Pb3ZnS3Se (R3m) was studied in HSE06 hybrid DFT, where its formation enthalpy equals -0.53 eV/atom.
Within GGA-PBEsol, In5N3As2 (R3m) is found to have a formation enthalpy of 0.13 eV/atom.
Within optB88-vdW, Ga2In2S3Se (Cm) (remark: doubtful: it includes the strain energy of another functional's geometry) is found to have a formation enthalpy of -0.67 eV/atom.
Within GGA-PBEsol, Al5P4As (Imm2) is found to have a formation enthalpy of -0.54 eV/atom.
zinc-blende MgSe (F-43m) was studied in GGA-PBEsol, where its formation enthalpy equals -1.21 eV/atom. Experiment gives MgSe (phase not stated) a formation enthalpy of -272.9 kJ/mol.
SnCu5 (C2) was studied in GGA-PBEsol, where its formation enthalpy equals 0.01 eV/atom.
Within mBEEF, Zn4MgO5 (R-3m) (remark: doubtful: it includes the strain energy of another functional's geometry) is found to have a formation enthalpy of -1.76 eV/atom.
Within PET-OMAD-S (machine-learned potential), ZnBeSi2As4 (I-42m) is found to have a formation enthalpy of -0.17 eV/atom.